First-principles data

Formula  Symmetry  System  Theory  Remark  Result
wurtzite-type GaN with zinc substituted on 16.7% and zirconium on 16.7% of the cation sites  -  (0001) film, in-plane biaxial strain -2%, a single quasi-random Ga32Zn8Zr8N48 configuration  r2SCAN meta-GGA  not checked against measurements  lattice parameter a 3.208 Å; unit-cell dimension along the c axis 5.313 Å
w-GaN:In with In at 33.3% of cation sites  -  (0001) film, in-plane biaxial strain -1%, a single quasi-random Ga32In16N48 configuration  DFT-LDA  not checked against measurements  lattice parameter a 3.235 Å; unit-cell dimension along the c axis 5.345 Å
wurtzite AlN with Mg on 12.5% of the cation sites and Hf on 12.5% of the cation sites  -  stress-free, one quasi-random Al36Mg6Hf6N48 cell  r2SCAN meta-GGA  not checked against measurements  lattice parameter a 3.212 Å; unit-cell dimension along the c axis 5.011 Å
Mg+Mo co-substituted rocksalt AlN (cation-site fractions: 12.5% Mg, 4.17% Mo)  -  0 GPa, Al40Mg6Mo2N48 quasirandom supercell, single configuration  DFT (PBEsol)  not checked against measurements  lattice parameter a 4.096 Å
rutile TiO2 with 1 Be for Ti and 1 interstitial Be in 16 formula units  -  lowest arrangement found, stress-free, space group C2/m, the ideal rutile cell's axes a ≤ b  r2SCAN+rVV10  not checked against measurements; the rutile cell is partly reconstructed; the rutile cell can't hold a distortion that may lower it  lattice parameter a 4.559 Å; b lattice parameter 4.657 Å; length of lattice vector c 2.932 Å; V/Z 31.13 Å³
SrTiO3–BaZrO3 perovskite superlattice with (110) orientation  -  1 and 1 cation planes in turn, stress-free, space group Fmm2, pseudocubic axes a ≤ b  DFT (PBEsol)  not checked against measurements  lattice parameter a 4.020 Å; b lattice parameter 4.020 Å; length of lattice vector c 4.129 Å; V/Z 66.74 Å³; mean angle subtended at a shared anion by adjacent octahedral cations 168.4 deg; max. cell-angle deviation from 90° 0.1 deg
wurtzite ZnO with Li on 4.17% of the cation sites and Ga on 4.17% of the cation sites  -  stress-free, one quasi-random Zn44Li2Ga2O48 cell  r2SCAN meta-GGA  not checked against measurements  lattice parameter a 3.230 Å; unit-cell dimension along the c axis 5.197 Å
Ruddlesden-Popper phase Sr5Ti4O13  -  (001) film clamped to the lattice of SrRuO3, space group C2/c, the ideal Ruddlesden-Popper cell's axes a ≤ b  DFT-LDA  not checked against measurements  lattice parameter a 3.864 Å; b lattice parameter 3.864 Å; length of lattice vector c 35.394 Å; V/Z 264.26 Å³; mean angle subtended at a shared anion by adjacent octahedral cations 174.1 deg; max. cell-angle deviation from 90° 0.1 deg
cation-deficient wurtzite AlN with 2.08% of cation sites vacant to compensate Zr on 6.25% of cation sites  -  (0001) film, in-plane biaxial strain -3%, a single quasi-random Al44Zr3N48 configuration  r2SCAN meta-GGA  not checked against measurements  lattice parameter a 3.058 Å; unit-cell dimension along the c axis 5.067 Å
HfO2 (polar orthorhombic, No. 29) doped with La and Nb on 3.12% and 3.12% of the cation sites respectively  -  0 GPa, Hf30LaNbO64 quasirandom supercell, single configuration  r2SCAN meta-GGA  not checked against measurements  lattice parameter a 5.264 Å; unit-cell parameter b 5.049 Å; unit-cell dimension along the c axis 5.078 Å
anatase TiO2 with 2 In for Ti and 2 Cl for O in 8 formula units  -  lowest arrangement found, stress-free, space group Cm, the ideal anatase cell's axes a ≤ b  DFT (PBEsol)  not checked against measurements; the anatase cell is probably only metastable  lattice parameter a 3.701 Å; b lattice parameter 4.899 Å; length of lattice vector c 9.397 Å; V/Z 42.56 Å³; max. cell-angle deviation from 90° 1.9 deg
layered hexagonal (held flat) GaN with Y on 8.33% of the cation sites  -  clamped to the wurtzite phase's (0001) plane at +3% biaxial strain, one quasi-random Ga44Y4N48 cell  r2SCAN+rVV10  not checked against measurements  lattice parameter a 3.329 Å; unit-cell dimension along the c axis 4.793 Å
polar orthorhombic (Pca21) HfO2 with In on 6.25% of the cation sites and compensating vacancies on 1.56% of the O sites  -  (001) film at 0% biaxial strain, one quasi-random Hf30In2O63 cell  DFT-LDA  not checked against measurements  lattice parameter a 5.184 Å; unit-cell parameter b 4.987 Å; unit-cell dimension along the c axis 5.017 Å
polar orthorhombic (Pca21) HfO2 with Mn on 9.38% of the cation sites and compensating vacancies on 4.69% of the O sites  -  stress-free, one quasi-random Hf29Mn3O61 cell  r2SCAN meta-GGA  not checked against measurements; the polar phase is strongly distorted  lattice parameter a 5.196 Å; unit-cell parameter b 5.052 Å; unit-cell dimension along the c axis 5.080 Å
ferroelectric Pca21-phase HfO2 with uncompensated V_O (1.56% of O sites)  -  (001)-oriented film, 0% biaxial strain, Hf32O63 supercell  r2SCAN meta-GGA  not checked against measurements  lattice parameter a 5.244 Å; unit-cell parameter b 5.029 Å; unit-cell dimension along the c axis 5.051 Å
w-Al0.75Sc0.25N:Gd with Gd at 16.7% of cation sites  -  0 GPa, Al28Sc12Gd8N48 quasirandom supercell, single configuration  DFT-LDA  not checked against measurements  lattice parameter a 3.333 Å; unit-cell dimension along the c axis 5.021 Å
wurtzite-structure ZnO  -  (0001) film, biaxial in-plane strain of -1%  r2SCAN meta-GGA  not checked against measurements  lattice parameter a 3.203 Å; unit-cell dimension along the c axis 5.264 Å
a (100) superlattice of rutile TiO2 and ZrO2  -  3 and 1 cation planes in turn, stress-free, space group P2, the ideal rutile cell's axes  r2SCAN+rVV10  not checked against measurements  lattice parameter a 4.654 Å; b lattice parameter 4.643 Å; length of lattice vector c 3.052 Å; V/Z 32.97 Å³; max. cell-angle deviation from 90° 0.4 deg
Pd5TlSe  No. 123  -  r2SCAN meta-GGA  -  lattice parameter a 4.071 Å; length of lattice vector c 7.130 Å
silicon-doped HfO2 in the polar Pca2_1 phase, Si on 6.25% of cation sites  -  (111) film, in-plane biaxial strain +2%, a single quasi-random Hf30Si2O64 configuration  DFT-LDA  not checked against measurements; the polar phase is strongly distorted  lattice parameter a 5.256 Å; unit-cell parameter b 4.979 Å; unit-cell dimension along the c axis 4.987 Å
TiO2 in its anatase form  -  (001) film at +3% biaxial strain, space group P41212, the ideal anatase cell's axes a ≤ b  DFT (PBEsol)  not checked against measurements  lattice parameter a 3.883 Å; b lattice parameter 3.883 Å; length of lattice vector c 9.171 Å; V/Z 34.57 Å³
ZrO2:Nd (Pca2₁, 12.5% cation-site substitution, 3.12% of O sites vacant for charge balance)  -  0 GPa, Zr28Nd4O62 quasirandom supercell, single configuration  r2SCAN+rVV10  not checked against measurements; the polar phase is strongly distorted  lattice parameter a 5.257 Å; unit-cell parameter b 5.133 Å; unit-cell dimension along the c axis 5.175 Å
HfO2:Sr (Pca2₁, 3.12% cation-site substitution, 1.56% of O sites vacant for charge balance)  -  (111) film, in-plane biaxial strain +1%, a single quasi-random Hf31SrO63 configuration  r2SCAN meta-GGA  not checked against measurements  lattice parameter a 5.283 Å; unit-cell parameter b 5.056 Å; unit-cell dimension along the c axis 5.099 Å
cubic zinc-blende Al0.67Sc0.33N with 16.7% of the cations substituted by Lu  -  0 GPa, Al24Sc16Lu8N48 quasirandom supercell, single configuration  r2SCAN+rVV10  not checked against measurements  lattice parameter a 4.650 Å